Computed values

Mg2ZnO3 (P4/nmm) by PBEsol → atomic volume 9.5 Å3/atom